{"compound": "an N vacancy near the interface of Si3N4 on the polar faces of GaN", "system": "5.1 Å into the amorphous Si3N4 from interface 1, the Ga face, (0001), of GaN against Si3N4, total charge +2, reaction: H in the N vacancy → the vacancy + H on a nearby anion", "method": "r2SCAN meta-GGA", "remark": "one path at one site in one model; may include a change elsewhere in the stack; only H's modes are counted; not checked against measurements", "ZPE correction to Ea,fwd with ordinary hydrogen (protium) [eV]": -0.082, "zero-point energy of the transition state minus that of the reactant state, with deuterium [eV]": -0.058, "ΔZPE‡_rev (H) [eV]": -0.166, "ZPE correction to the reverse activation energy (D) [eV]": -0.117, "ΔE_ZPE (reaction, H) [eV]": 0.084, "ZPE correction to the reaction energy (D) [eV]": 0.059}
{"compound": "regular network Zr-O bond near the interface of a-SiO2 with an a-ZrO2 overlayer", "system": "2.1 Å into the amorphous ZrO2 from interface 1, total charge 0, reaction: Zr-O + H2 → Zr-H + H-O", "method": "r2SCAN meta-GGA", "remark": "one path at one site in one model; only H's modes are counted; not checked against measurements", "ZPE correction to Ea,fwd with ordinary hydrogen (protium) [eV]": 0.092, "zero-point energy of the transition state minus that of the reactant state, with deuterium [eV]": 0.065, "ΔZPE‡_rev (H) [eV]": -0.114, "ZPE correction to the reverse activation energy (D) [eV]": -0.081, "ΔE_ZPE (reaction, H) [eV]": 0.206, "ZPE correction to the reaction energy (D) [eV]": 0.146}